Relaxed structures from a DFT study of interstitial H near the interface of GeO2 on Ge(111)

They can include metastable forms and reference structures, such as a clean host or a free molecule. Learned potentials proposed many of the starting structures, and made any amorphous part.

A periodic cell (Ge119H5O64, charge +1), relaxed in r2SCAN:
188
Lattice="12.0419 0 0 -2.007 10.4286 0 0.332 0.7601 27.855" pbc="T T T"
Ge 4.122 0.197 0.85
Ge 6.184 3.713 0.818
Ge 2.086 3.677 0.903
Ge 4.129 7.263 0.858
Ge 11.968 0.327 1.044
Ge 0.032 7.201 1.011
Ge 10.056 3.756 1.094
Ge 8.22 7.251 1.134
Ge 8.158 0.363 1.281
Ge 4.136 2.551 1.594
Ge 2.123 6.06 1.616
Ge 6.116 6.064 1.602
Ge 0.014 9.566 1.623
Ge 0.061 2.627 1.812
Ge 4.099 9.523 1.753
Ge 8.067 2.668 1.981
Ge 10.137 6.034 1.954
Ge 8.093 9.522 1.986
Ge 4.139 2.563 4.101
Ge 2.111 6.045 4.111
Ge 6.13 6.055 4.112
Ge 0.082 9.554 4.136
Ge 4.115 9.541 4.211
Ge 0.101 2.6 4.253
Ge 8.102 2.662 4.385
Ge 10.152 6.047 4.373
Ge 8.119 9.527 4.39
Ge 4.118 4.886 4.936
Ge 2.121 1.429 4.994
Ge 2.085 8.367 4.972
Ge 6.097 1.424 5.05
Ge 10.123 1.455 5.084
Ge 0.142 4.898 5.079
Ge 8.084 4.969 5.14
Ge 6.081 8.337 5.056
Ge 10.155 8.386 5.108
Ge 4.119 4.877 7.411
Ge 2.128 1.414 7.469
Ge 6.117 1.42 7.498
Ge 10.133 1.439 7.518
Ge 0.132 4.873 7.521
Ge 6.1 8.34 7.513
Ge 2.102 8.351 7.455
Ge 8.093 4.933 7.579
Ge 10.146 8.37 7.563
Ge 4.122 0.245 8.282
Ge 8.124 0.243 8.29
Ge 0.095 0.281 8.306
Ge 2.146 3.723 8.315
Ge 6.077 3.733 8.334
Ge 10.117 3.76 8.315
Ge 0.113 7.182 8.317
Ge 4.089 7.165 8.297
Ge 8.104 7.236 8.401
Ge 2.15 10.665 10.729
Ge 6.14 10.66 10.743
Ge 2.166 3.723 10.784
Ge 6.07 3.718 10.799
Ge 10.108 3.753 10.762
Ge 4.11 7.14 10.766
Ge 0.116 7.158 10.757
Ge 10.134 10.717 10.751
Ge 8.098 7.213 10.873
Ge 0.112 9.508 11.408
Ge 0.105 2.634 11.516
Ge 8.081 2.551 11.527
Ge 4.14 9.46 11.52
Ge 10.13 6.058 11.622
Ge 8.142 9.553 11.645
Ge 4.11 2.5 11.7
Ge 2.107 6.023 11.666
Ge 6.075 6.007 11.71
Ge 0.125 9.466 13.792
Ge 0.133 2.668 13.948
Ge 8.086 2.549 13.961
Ge 4.203 9.39 13.96
Ge 10.103 6.028 14.081
Ge 8.184 9.56 14.128
Ge 4.101 2.411 14.222
Ge 6.066 5.93 14.217
Ge 2.084 6.027 14.161
Ge 1.96 1.268 14.716
Ge 10.154 1.542 14.674
Ge 2.102 8.427 14.733
Ge 6.186 1.209 14.816
Ge 8.126 4.811 14.837
Ge 10.23 8.374 14.762
Ge 6.218 8.296 14.872
Ge 3.991 4.718 15.03
Ge 0.043 4.93 14.966
H 8.316 4.706 16.343
O 1.384 1.019 16.406
O 10.168 2.218 16.357
O 6.46 0.526 16.516
O 10.67 8.519 16.516
O 1.888 8.87 16.484
O 6.544 8.359 16.656
O 3.759 4.383 16.777
O 4.079 7.297 17.167
Ge -1.17 10.053 17.314
Ge 0.279 5.24 17.446
O 6.279 5.675 17.631
Ge 2.503 7.813 17.722
O 6.42 2.917 17.791
Ge 5.708 7.321 17.779
Ge 7.059 1.312 17.917
Ge 10.319 1.472 17.901
O 1.519 6.418 17.887
O 9.285 10.463 17.953
O 1.16 3.808 18.072
Ge 2.908 3.802 18.166
O 8.694 1.017 18.402
O 3.374 2.126 18.456
O 10.98 5.77 18.455
O 0.01 9.912 18.605
O 8.558 4.331 18.734
Ge 6.827 4.383 18.651
O 10.891 2.673 19.028
O 2.773 8.505 19.302
Ge 2.562 0.925 19.439
Ge 9.559 5.59 19.422
O 8.601 7.068 19.375
O 5.879 7.871 19.432
O 6.416 0.534 19.46
O 3.461 4.773 19.524
H 7.158 0.772 20.216
O 6.184 4.315 20.271
Ge 7.397 7.886 20.334
Ge 3.163 9.874 20.251
O 1.241 1.529 20.356
O 7.932 9.555 20.375
Ge 11.863 2.497 20.47
O 1.775 10.837 20.588
Ge 4.542 4.547 20.859
O 0.312 4.024 21.122
O 9.812 5.175 21.088
O 8.047 1.205 21.171
Ge 7.618 10.835 21.5
O 10.83 1.635 21.604
O 0.004 6.77 21.661
O 4.071 9.599 21.7
O 4.541 6.017 21.783
O 4.163 3.199 21.897
O 7.157 7.182 21.917
H 7.566 1.325 22.002
Ge 11.33 5.188 21.97
O -0.125 9.541 22.438
Ge 0.478 7.947 22.844
Ge 5.788 6.606 22.855
O 2.218 7.904 22.883
O 7.397 10.119 23.049
O 1.995 1.951 23.113
Ge 3.625 8.847 23.245
Ge 3.364 2.981 23.434
H 11.121 4.843 23.421
O 4.987 7.885 23.744
Ge -0.355 10.766 23.677
O 6.292 5.359 24.002
O 2.832 4.498 24.12
O 10.02 10.836 24.118
Ge 8.585 9.877 24.303
O -0.244 7.552 24.38
O 8.877 8.172 24.44
O 3.496 10.065 24.469
O 4.462 2.248 24.587
O 0.712 10.409 25.031
Ge 2.321 11.069 25.291
O 10.277 3.081 25.605
O 9.238 5.695 25.648
Ge 2.935 5.143 25.745
O 2.188 6.726 25.706
O 7.761 10.535 25.663
Ge 6.175 5.506 25.766
Ge 0.455 6.906 25.834
Ge 8.575 7.287 25.914
O -0.096 5.268 26.042
O 6.851 7.074 26.155
O 4.526 5.576 26.288
Ge 10.224 1.565 26.494
Ge 10.361 4.613 26.496
O 6.865 4.33 26.882
O 2.332 4.077 26.984
O 2.753 11.114 26.952
O 0.081 8.027 27.094
O 11.82 1.307 27.181
H 4.437 8.15 27.193
O 9.119 8.196 27.282
O 8.793 1.708 27.473

A periodic cell (Ge119H5O64, charge +1), relaxed in r2SCAN:
188
Lattice="12.0419 0 0 -2.007 10.4286 0 0.332 0.7601 27.855" pbc="T T T"
Ge 4.138 0.192 0.845
Ge 6.196 3.706 0.838
Ge 2.096 3.672 0.894
Ge 4.143 7.261 0.856
Ge 11.981 0.323 1.035
Ge 0.045 7.194 1.004
Ge 10.072 3.753 1.086
Ge 8.233 7.246 1.133
Ge 8.174 0.36 1.274
Ge 4.143 2.545 1.595
Ge 2.136 6.057 1.611
Ge 6.127 6.062 1.605
Ge 0.027 9.563 1.613
Ge 0.073 2.623 1.809
Ge 4.114 9.522 1.751
Ge 8.085 2.662 1.984
Ge 10.151 6.031 1.951
Ge 8.107 9.519 1.982
Ge 4.141 2.566 4.103
Ge 2.12 6.051 4.105
Ge 6.137 6.059 4.114
Ge 0.089 9.559 4.131
Ge 4.122 9.546 4.21
Ge 0.108 2.605 4.252
Ge 8.112 2.665 4.388
Ge 10.161 6.052 4.372
Ge 8.127 9.531 4.387
Ge 4.122 4.89 4.934
Ge 2.125 1.433 4.999
Ge 2.091 8.373 4.97
Ge 6.103 1.429 5.051
Ge 10.131 1.457 5.088
Ge 0.153 4.906 5.074
Ge 8.092 4.974 5.14
Ge 6.088 8.342 5.055
Ge 10.162 8.392 5.107
Ge 4.118 4.885 7.409
Ge 2.126 1.425 7.477
Ge 6.118 1.431 7.501
Ge 10.136 1.447 7.522
Ge 0.143 4.89 7.514
Ge 6.1 8.349 7.511
Ge 2.102 8.364 7.454
Ge 8.097 4.944 7.58
Ge 10.148 8.383 7.565
Ge 0.096 0.291 8.319
Ge 4.122 0.258 8.288
Ge 8.123 0.25 8.294
Ge 2.147 3.735 8.326
Ge 6.077 3.748 8.331
Ge 10.131 3.777 8.3
Ge 0.114 7.197 8.321
Ge 4.087 7.174 8.293
Ge 8.104 7.249 8.401
Ge 10.127 3.779 10.74
Ge 2.144 10.684 10.737
Ge 6.13 10.673 10.749
Ge 12.134 0.302 10.77
Ge 2.161 3.741 10.801
Ge 6.068 3.739 10.796
Ge 0.111 7.18 10.764
Ge 4.1 7.152 10.76
Ge 8.089 7.234 10.873
Ge 0.11 9.528 11.428
Ge 0.102 2.647 11.537
Ge 8.103 2.585 11.477
Ge 4.125 9.464 11.525
Ge 10.121 6.079 11.617
Ge 4.11 2.521 11.711
Ge 2.096 6.047 11.682
Ge 6.066 6.028 11.707
Ge 8.129 9.569 11.663
Ge 0.114 9.496 13.818
Ge 8.112 2.614 13.889
Ge 0.11 2.682 13.976
Ge 4.171 9.425 13.967
Ge 10.08 6.061 14.077
Ge 4.104 2.441 14.237
Ge 6.042 5.969 14.215
Ge 2.059 6.07 14.184
Ge 8.15 9.582 14.153
Ge 1.956 1.3 14.739
Ge 6.243 1.28 14.729
Ge 10.124 1.563 14.705
Ge 8.101 4.847 14.824
Ge 10.209 8.404 14.766
Ge 2.081 8.468 14.801
Ge 6.176 8.325 14.908
Ge 3.969 4.755 15.02
Ge 0.012 4.954 14.964
O 6.807 0.632 16.322
H 8.282 4.706 16.33
O 1.395 1.031 16.441
O 10.115 2.204 16.397
O 10.662 8.527 16.528
O 1.849 8.909 16.554
O 6.507 8.326 16.693
O 3.744 4.45 16.778
O 4.01 7.385 17.322
Ge -1.204 10.064 17.317
Ge 0.209 5.252 17.446
O 6.202 5.661 17.678
O 6.39 2.865 17.817
O 1.5 6.392 17.842
Ge 5.664 7.321 17.838
Ge 2.407 7.851 17.828
Ge 7.053 1.25 17.912
Ge 10.262 1.458 17.947
O 9.266 10.466 17.977
O 1.118 3.828 18.065
Ge 2.862 3.901 18.152
O 8.667 1.017 18.501
O 3.348 2.216 18.452
O 10.945 5.803 18.489
Ge 6.786 4.341 18.643
O -0.018 9.957 18.637
O 8.518 4.369 18.74
O 4.074 10.65 18.924
O 10.88 2.663 19.054
Ge 2.471 1.028 19.355
Ge 9.503 5.638 19.433
O 8.586 7.138 19.402
O 5.831 7.847 19.497
O 2.414 8.482 19.476
O 3.431 4.805 19.551
Ge 3.256 9.826 20.161
O 6.162 4.233 20.28
O 1.249 1.6 20.402
Ge 7.366 7.934 20.373
O 7.813 9.614 20.423
O 3.834 0.566 20.549
Ge 11.805 2.498 20.526
Ge 4.527 4.485 20.856
H 4.081 1.395 21.041
O 9.756 5.169 21.09
O 0.259 4.033 21.162
O 7.992 1.379 21.27
H 8.164 2.328 21.318
Ge 7.467 10.92 21.54
O -0.051 6.786 21.647
O 10.807 1.62 21.657
O 4.053 9.637 21.671
O 4.082 3.059 21.819
O 4.531 5.887 21.867
O 7.157 7.112 21.908
Ge 11.269 5.209 21.981
O 0.01 9.572 22.437
O 2.255 7.832 22.817
Ge 0.516 7.934 22.814
Ge 5.802 6.559 22.866
O 7.354 10.071 23.045
O 1.979 1.919 23.14
Ge 3.63 8.822 23.198
Ge 3.355 2.935 23.442
H 11.05 4.896 23.437
O 4.998 7.871 23.697
Ge -0.356 10.729 23.712
O 6.321 5.338 24.029
O 2.879 4.473 24.101
O 10.012 10.768 24.088
Ge 8.55 9.846 24.275
O -0.209 7.589 24.363
O 8.856 8.142 24.434
O 4.49 2.194 24.544
O 3.441 9.979 24.468
O 0.683 10.432 25.1
Ge 2.323 11.034 25.296
O 10.292 3.069 25.595
Ge 2.949 5.129 25.733
O 9.229 5.677 25.655
O 2.198 6.706 25.662
O 7.779 10.513 25.665
Ge 6.189 5.488 25.79
Ge 0.467 6.902 25.813
Ge 8.574 7.274 25.919
O -0.099 5.267 25.995
O 6.853 7.06 26.184
O 4.532 5.56 26.29
Ge 10.238 1.55 26.481
Ge 10.372 4.602 26.485
O 6.87 4.31 26.903
O 2.79 11.123 26.945
O 2.328 4.073 26.97
O 0.105 8.012 27.084
O 11.836 1.306 27.172
H 4.451 8.149 27.191
O 9.136 8.182 27.281
O 8.814 1.706 27.469

A periodic cell (Ge119H5O64, charge -1), relaxed in r2SCAN:
188
Lattice="12.0419 0 0 -2.007 10.4286 0 0.332 0.7601 27.855" pbc="T T T"
Ge 4.203 0.159 0.791
Ge 6.178 3.647 0.831
Ge 4.1 7.202 0.862
Ge 11.909 0.307 0.962
Ge 2.08 3.604 0.961
Ge -0.023 7.135 0.962
Ge 10.073 3.755 1.146
Ge 8.134 0.211 1.175
Ge 8.159 7.267 1.208
Ge 0.014 9.543 1.462
Ge 4.142 2.491 1.621
Ge 2.084 6.007 1.583
Ge 6.089 6.006 1.604
Ge 0.047 2.576 1.836
Ge 4.085 9.445 1.809
Ge 8.089 2.55 1.864
Ge 10.096 6.033 1.983
Ge 8.088 9.523 2.043
Ge 0.075 9.524 4.035
Ge 4.134 2.52 4.109
Ge 2.087 6.015 4.077
Ge 6.105 6.001 4.105
Ge 4.112 9.486 4.243
Ge 0.088 2.554 4.264
Ge 8.099 2.567 4.294
Ge 10.121 6.019 4.386
Ge 8.122 9.506 4.43
Ge 4.087 4.851 4.929
Ge 2.113 1.381 4.978
Ge 6.094 1.381 5.047
Ge 2.058 8.332 4.95
Ge 10.114 1.426 5.104
Ge 0.128 4.87 5.058
Ge 8.061 4.886 5.091
Ge 6.085 8.283 5.061
Ge 10.169 8.364 5.097
Ge 4.096 4.862 7.398
Ge 2.087 8.34 7.435
Ge 2.123 1.394 7.454
Ge 6.116 1.405 7.489
Ge 10.127 1.43 7.526
Ge 0.134 4.868 7.497
Ge 8.082 4.891 7.537
Ge 6.099 8.309 7.505
Ge 10.156 8.359 7.552
Ge 4.116 0.232 8.271
Ge 0.096 0.268 8.302
Ge 2.133 3.707 8.318
Ge 6.057 3.724 8.316
Ge 10.125 3.761 8.289
Ge 0.114 7.171 8.325
Ge 4.074 7.152 8.289
Ge 6.114 10.646 8.267
Ge 8.111 7.203 8.367
Ge 10.127 3.778 10.722
Ge 2.147 10.674 10.716
Ge 6.141 10.656 10.702
Ge 10.142 10.72 10.744
Ge 2.158 3.731 10.795
Ge 6.054 3.733 10.773
Ge 4.098 7.149 10.758
Ge 0.13 7.165 10.765
Ge 8.104 7.207 10.842
Ge 8.096 2.57 11.407
Ge 0.119 9.518 11.428
Ge 0.094 2.636 11.521
Ge 4.14 9.477 11.501
Ge 10.14 6.073 11.621
Ge 8.144 9.553 11.608
Ge 4.106 2.505 11.703
Ge 2.111 6.034 11.708
Ge 6.072 6.024 11.695
Ge 8.111 2.598 13.799
Ge 0.131 9.503 13.82
Ge 4.202 9.475 13.931
Ge 0.099 2.675 13.955
Ge 10.119 6.058 14.084
Ge 8.177 9.581 14.082
Ge 4.102 2.449 14.228
Ge 6.061 5.975 14.205
Ge 2.064 6.082 14.221
Ge 1.94 1.307 14.736
Ge 10.102 1.551 14.662
Ge 8.126 4.823 14.734
Ge 6.258 1.322 14.754
Ge 6.201 8.36 14.835
Ge 10.221 8.414 14.758
Ge 2.132 8.508 14.761
Ge 3.994 4.761 15.025
Ge 0.03 4.916 14.989
H 8.348 4.568 16.214
O 9.93 2.159 16.336
O 6.886 0.845 16.361
O 1.258 1.079 16.386
O 10.612 8.591 16.509
O 2.103 9.086 16.475
O 6.492 8.498 16.607
O 3.857 4.317 16.744
O 4.096 7.268 17.183
O 6.447 5.784 17.324
O 1.49 6.596 17.295
Ge -1.298 10.128 17.331
Ge 0.337 5.284 17.447
Ge 5.751 7.355 17.706
Ge 2.542 7.902 17.697
Ge 10.201 1.536 17.934
O 9.121 10.481 17.895
Ge 7.013 1.381 18.008
O 6.382 3.021 17.991
Ge 3.062 3.837 18.212
O 1.327 4.036 18.217
O 3.297 2.116 18.443
Ge 7.049 4.567 18.433
O 8.792 4.517 18.453
O 11.174 5.982 18.518
O -0.122 9.982 18.612
O 8.63 1.289 18.659
O 11.125 2.753 18.783
O 4.074 10.652 18.884
Ge 9.663 5.761 19.349
O 8.655 7.2 19.303
O 5.886 7.814 19.373
O 2.55 8.393 19.355
Ge 2.511 0.944 19.489
O 3.757 4.806 19.49
O 6.562 5.04 20.031
Ge 3.143 9.868 20.114
Ge 7.387 7.897 20.301
O 7.729 9.605 20.341
Ge 11.835 2.555 20.384
O 1.212 1.556 20.455
O 1.734 10.789 20.577
Ge 5.009 4.541 20.692
O 9.883 5.351 21.016
O 5.293 2.868 21.061
O 0.31 4.063 21.057
O 10.514 1.841 21.276
O 4.075 9.507 21.523
H 4.573 2.539 21.64
O 0.212 6.805 21.65
Ge 7.941 10.675 21.693
Ge -0.64 5.275 21.911
O 7.208 7.207 21.897
O 4.708 5.697 21.961
O 6.425 10.809 22.536
O 9.22 9.922 22.626
O 0.156 9.549 22.727
Ge 5.893 6.593 22.888
Ge 0.701 7.903 22.915
O 2.425 7.868 23.131
Ge 3.788 8.961 23.17
H 11.121 4.908 23.342
H 8.563 0.764 23.415
Ge 3.109 2.806 23.391
O 5.113 7.935 23.68
O 1.675 1.727 23.896
O 6.484 5.455 24.115
O 2.53 4.361 24.206
Ge -0.138 10.482 24.21
O -0.139 7.313 24.334
Ge 9.022 9.708 24.329
O 3.78 10.289 24.301
O 8.319 8.136 24.555
O 4.297 2.318 24.802
O 7.965 10.986 24.892
O 10.554 9.822 25.109
Ge 4.614 0.707 25.326
O 1.18 10.106 25.317
O 9.831 3.132 25.801
Ge 2.832 4.924 25.787
Ge 6.106 5.391 25.828
O 9.208 5.828 25.849
Ge 0.419 6.706 25.849
O -0.182 5.064 25.964
O 2.137 6.541 26.03
Ge 8.341 7.314 26.076
O 4.451 5.356 26.29
Ge 10.087 1.497 26.353
O 6.688 6.917 26.492
Ge 10.274 4.636 26.59
O 6.836 4.196 26.912
O 3.169 11.134 26.992
O 2.275 3.898 27.101
O -0.193 7.732 27.112
O 11.643 1.367 27.152
H 4.405 8.122 27.204
O 8.711 0.923 27.265
O 8.857 8.394 27.336

A periodic cell (Ge119H5O64, net moment 1 μB), relaxed in r2SCAN:
188
Lattice="12.0419 0 0 -2.007 10.4286 0 0.332 0.7601 27.855" pbc="T T T"
Ge 4.202 0.175 0.805
Ge 6.181 3.655 0.837
Ge 4.105 7.208 0.865
Ge 11.914 0.307 0.958
Ge 2.08 3.614 0.969
Ge -0.02 7.148 0.972
Ge 10.08 3.762 1.146
Ge 8.141 0.222 1.166
Ge 8.164 7.276 1.207
Ge 0.017 9.552 1.475
Ge 4.144 2.503 1.631
Ge 2.087 6.017 1.593
Ge 6.094 6.014 1.61
Ge 0.05 2.575 1.835
Ge 4.093 9.454 1.801
Ge 8.094 2.557 1.862
Ge 10.098 6.04 1.982
Ge 8.09 9.531 2.041
Ge 0.08 9.532 4.045
Ge 4.135 2.528 4.12
Ge 2.091 6.022 4.086
Ge 6.11 6.009 4.11
Ge 4.114 9.496 4.239
Ge 0.092 2.559 4.266
Ge 8.104 2.575 4.294
Ge 10.125 6.025 4.387
Ge 8.125 9.515 4.428
Ge 4.092 4.86 4.933
Ge 2.116 1.388 4.986
Ge 6.099 1.388 5.047
Ge 2.063 8.34 4.951
Ge 10.117 1.432 5.105
Ge 0.13 4.875 5.059
Ge 8.066 4.893 5.093
Ge 6.088 8.293 5.058
Ge 10.17 8.37 5.096
Ge 4.101 4.867 7.402
Ge 2.092 8.344 7.437
Ge 2.125 1.397 7.463
Ge 6.122 1.408 7.491
Ge 10.131 1.435 7.529
Ge 0.138 4.872 7.499
Ge 8.088 4.897 7.538
Ge 6.102 8.317 7.505
Ge 10.159 8.364 7.551
Ge 4.122 0.235 8.271
Ge 0.096 0.27 8.307
Ge 2.137 3.712 8.318
Ge 6.064 3.727 8.314
Ge 10.129 3.766 8.291
Ge 0.116 7.176 8.321
Ge 4.079 7.157 8.287
Ge 6.119 10.651 8.273
Ge 8.114 7.21 8.365
Ge 10.134 3.781 10.724
Ge 2.154 10.672 10.717
Ge 6.147 10.66 10.712
Ge 2.164 3.733 10.793
Ge 6.063 3.733 10.771
Ge 0.129 7.169 10.762
Ge 4.103 7.152 10.755
Ge 8.108 7.212 10.841
Ge 10.141 10.718 10.751
Ge 8.105 2.575 11.415
Ge 0.123 9.521 11.427
Ge 0.101 2.635 11.517
Ge 4.147 9.476 11.505
Ge 10.14 6.076 11.62
Ge 8.143 9.551 11.627
Ge 4.114 2.505 11.692
Ge 2.111 6.039 11.695
Ge 6.079 6.026 11.684
Ge 8.122 2.607 13.809
Ge 0.135 9.507 13.82
Ge 0.106 2.667 13.95
Ge 4.211 9.465 13.939
Ge 10.115 6.062 14.083
Ge 8.173 9.572 14.11
Ge 4.114 2.447 14.213
Ge 6.067 5.973 14.19
Ge 2.065 6.089 14.203
Ge 1.956 1.312 14.733
Ge 6.272 1.318 14.741
Ge 10.111 1.548 14.665
Ge 8.127 4.829 14.758
Ge 10.231 8.416 14.767
Ge 2.135 8.513 14.764
Ge 6.199 8.338 14.869
Ge 3.995 4.764 14.984
Ge 0.031 4.914 14.961
H 8.321 4.609 16.248
O 6.932 0.832 16.343
O 9.969 2.165 16.344
O 1.316 1.09 16.407
O 10.646 8.596 16.52
O 2.114 9.094 16.484
O 3.845 4.33 16.711
O 6.477 8.407 16.653
O 1.417 6.626 17.316
O 4.051 7.231 17.253
Ge -1.256 10.134 17.328
Ge 0.298 5.281 17.415
O 6.372 5.685 17.455
Ge 2.499 7.902 17.712
Ge 5.711 7.287 17.756
Ge 10.238 1.536 17.935
O 9.179 10.493 17.932
Ge 7.057 1.317 17.997
O 6.338 2.917 18.099
Ge 3.038 3.884 18.168
O 1.308 4.055 18.209
O 3.33 2.181 18.462
O 8.726 4.437 18.549
O 11.112 5.935 18.489
Ge 6.986 4.469 18.55
O -0.076 9.998 18.623
O 8.67 1.263 18.658
O 11.142 2.762 18.798
O 4.166 10.546 18.88
O 8.619 7.147 19.305
Ge 9.631 5.711 19.358
O 5.86 7.729 19.433
O 2.464 8.412 19.376
Ge 2.534 0.981 19.46
O 3.735 4.86 19.453
Ge 3.164 9.845 20.099
O 6.502 4.796 20.195
Ge 7.383 7.877 20.311
O 7.721 9.583 20.33
Ge 11.859 2.552 20.388
O 1.268 1.588 20.474
O 1.855 10.948 20.526
Ge 4.855 4.599 20.761
H 4.506 2.263 21.036
O 9.891 5.34 21.03
O 0.33 4.044 21.104
O 10.546 1.82 21.274
O 4.065 9.509 21.532
O 4.684 3.053 21.58
O 0.243 6.784 21.641
Ge 7.952 10.66 21.674
Ge -0.637 5.269 21.92
O 7.232 7.178 21.907
O 4.646 5.817 21.975
O 6.437 10.812 22.518
O 9.225 9.903 22.614
O 0.226 9.55 22.685
Ge 5.907 6.613 22.903
Ge 0.733 7.883 22.895
O 2.451 7.847 23.151
Ge 3.808 8.948 23.174
H 8.58 0.779 23.391
H 11.129 4.936 23.361
Ge 3.03 2.799 23.565
O 5.158 7.972 23.7
O 1.644 1.686 23.852
O 6.463 5.434 24.101
O 2.538 4.386 24.218
Ge -0.14 10.419 24.18
O -0.143 7.373 24.322
Ge 9.001 9.701 24.317
O 3.786 10.285 24.299
O 8.324 8.124 24.549
O 4.321 2.29 24.717
O 7.969 10.992 24.881
O 10.548 9.819 25.082
O 1.167 10.129 25.317
Ge 2.622 11.104 25.327
O 9.876 3.138 25.779
Ge 2.831 5.003 25.813
Ge 6.124 5.398 25.825
O 9.216 5.825 25.845
Ge 0.396 6.75 25.843
O -0.171 5.098 25.942
O 2.127 6.605 25.973
Ge 8.358 7.314 26.081
Ge 10.102 1.503 26.347
O 4.458 5.402 26.257
O 6.701 6.923 26.479
Ge 10.293 4.639 26.588
O 6.816 4.189 26.906
O 5.165 0.788 26.975
O 11.663 1.352 27.134
O 2.28 3.939 27.084
O -0.188 7.775 27.109
H 4.409 8.124 27.205
O 8.718 0.944 27.253
O 8.869 8.403 27.33

A periodic cell (Ge119H5O64, charge +1), relaxed in HSE06:
188
Lattice="12.0419 0 0 -2.007 10.4286 0 0.332 0.7601 27.855" pbc="T T T"
Ge 4.138 0.189 0.841
Ge 6.189 3.708 0.82
Ge 2.095 3.678 0.921
Ge 4.136 7.258 0.871
Ge 0.032 7.195 1.005
Ge 11.983 0.326 1.078
Ge 10.081 3.75 1.101
Ge 8.219 7.236 1.177
Ge 8.165 0.358 1.295
Ge 4.146 2.542 1.597
Ge 2.124 6.061 1.629
Ge 6.114 6.051 1.626
Ge 0.03 9.561 1.627
Ge 0.077 2.626 1.842
Ge 4.108 9.519 1.763
Ge 8.08 2.668 1.981
Ge 10.149 6.026 1.973
Ge 8.102 9.518 2.007
Ge 4.138 2.559 4.102
Ge 6.126 6.048 4.126
Ge 2.11 6.05 4.119
Ge 0.085 9.551 4.141
Ge 4.114 9.541 4.22
Ge 0.104 2.602 4.277
Ge 8.105 2.663 4.388
Ge 10.157 6.045 4.39
Ge 8.12 9.526 4.408
Ge 4.11 4.88 4.939
Ge 2.124 1.426 5.003
Ge 2.085 8.369 4.983
Ge 6.097 1.426 5.053
Ge 10.123 1.455 5.094
Ge 0.149 4.902 5.092
Ge 8.083 4.968 5.147
Ge 6.079 8.334 5.06
Ge 10.159 8.386 5.117
Ge 4.104 4.873 7.411
Ge 2.122 1.415 7.477
Ge 6.108 1.423 7.501
Ge 10.128 1.44 7.526
Ge 0.134 4.881 7.529
Ge 6.092 8.337 7.512
Ge 2.096 8.355 7.463
Ge 8.085 4.933 7.584
Ge 10.143 8.372 7.572
Ge 4.114 0.248 8.29
Ge 8.114 0.242 8.282
Ge 0.092 0.283 8.315
Ge 2.136 3.721 8.333
Ge 6.063 3.738 8.332
Ge 10.119 3.768 8.304
Ge 0.109 7.188 8.33
Ge 4.08 7.162 8.292
Ge 8.096 7.237 8.401
Ge 10.107 3.768 10.742
Ge 2.134 10.67 10.736
Ge 6.12 10.662 10.729
Ge 2.145 3.723 10.804
Ge 6.046 3.726 10.794
Ge 4.097 7.136 10.755
Ge 0.107 7.165 10.771
Ge 10.125 10.719 10.762
Ge 8.082 7.217 10.87
Ge 0.103 9.512 11.435
Ge 0.079 2.632 11.536
Ge 8.079 2.569 11.465
Ge 4.122 9.453 11.504
Ge 10.116 6.066 11.619
Ge 8.122 9.56 11.628
Ge 4.091 2.503 11.711
Ge 2.099 6.031 11.677
Ge 6.059 6.013 11.709
Ge 0.11 9.466 13.828
Ge 8.081 2.591 13.877
Ge 4.175 9.404 13.938
Ge 0.087 2.67 13.973
Ge 10.08 6.045 14.077
Ge 8.146 9.57 14.101
Ge 4.072 2.412 14.231
Ge 6.038 5.944 14.216
Ge 2.078 6.045 14.172
Ge 1.915 1.27 14.74
Ge 6.207 1.253 14.717
Ge 10.093 1.542 14.685
Ge 8.102 4.824 14.815
Ge 2.098 8.443 14.785
Ge 10.186 8.391 14.758
Ge 0.028 4.945 14.944
Ge 6.185 8.314 14.865
Ge 3.974 4.718 15.042
H 8.287 4.676 16.319
O 6.675 0.61 16.355
O 1.265 1.017 16.4
O 9.935 2.146 16.385
O 10.554 8.549 16.518
O 1.947 8.874 16.536
O 6.529 8.385 16.638
O 3.748 4.378 16.787
O 4.103 7.321 17.297
Ge -1.297 10.072 17.326
Ge 0.29 5.225 17.404
O 6.372 2.954 17.733
O 6.317 5.731 17.677
O 1.525 6.401 17.814
Ge 5.753 7.374 17.815
Ge 2.505 7.804 17.792
Ge 6.926 1.319 17.888
Ge 10.19 1.486 17.946
O 1.15 3.804 18.049
O 9.152 10.479 17.954
Ge 2.893 3.777 18.162
O 3.297 2.089 18.435
O 10.971 5.722 18.386
O 8.558 1.142 18.576
Ge 6.815 4.376 18.628
O -0.116 9.925 18.603
O 8.542 4.297 18.741
O 10.86 2.668 19.035
O 4.119 10.894 19.155
O 8.642 7.024 19.322
Ge 2.498 0.904 19.439
Ge 9.579 5.544 19.378
O 6.009 7.983 19.437
O 2.643 8.433 19.41
O 3.432 4.706 19.546
H 8.194 0.991 20.077
O 6.168 4.286 20.241
Ge 3.108 9.92 20.151
Ge 7.512 7.843 20.339
O 1.187 1.521 20.361
Ge 11.842 2.517 20.468
O 8.212 9.443 20.51
O 1.686 10.795 20.588
Ge 4.545 4.516 20.855
O 8.159 0.872 21.086
O 0.306 4.027 21.123
O 9.852 5.2 21.052
H 5.369 10.715 21.344
O 10.788 1.688 21.616
O 0.072 6.777 21.645
O 4.103 9.765 21.608
Ge 7.815 10.712 21.605
O 4.569 6.002 21.751
O 4.175 3.201 21.924
O 7.205 7.113 21.892
Ge 11.352 5.222 21.953
O -0.144 9.544 22.44
Ge 5.805 6.603 22.816
Ge 0.54 7.978 22.799
O 2.277 8.038 22.776
O 2.021 1.945 23.135
O 7.479 10.072 23.141
Ge 3.691 8.953 23.155
H 11.122 4.895 23.405
Ge 3.378 2.984 23.452
O 5.047 7.968 23.6
Ge -0.316 10.761 23.685
O 6.262 5.385 24.002
O 2.829 4.486 24.142
O 10.064 10.819 24.145
O -0.152 7.567 24.339
Ge 8.663 9.842 24.406
O 3.556 10.116 24.423
O 8.961 8.147 24.519
O 4.465 2.268 24.617
O 0.784 10.395 24.999
Ge 2.375 11.079 25.281
O 10.301 3.065 25.63
O 9.22 5.653 25.707
O 2.2 6.723 25.702
O 7.822 10.508 25.739
Ge 2.933 5.142 25.756
Ge 6.165 5.503 25.764
Ge 0.475 6.913 25.812
O -0.102 5.284 25.986
Ge 8.581 7.246 25.961
O 6.854 7.064 26.143
O 4.522 5.577 26.282
Ge 10.241 1.567 26.533
Ge 10.397 4.601 26.501
O 6.837 4.332 26.885
O 2.771 11.094 26.948
O 2.32 4.105 27.005
O 0.076 7.996 27.091
O 11.831 1.331 27.225
H 4.45 8.143 27.205
O 9.11 8.151 27.328
O 8.803 1.7 27.491
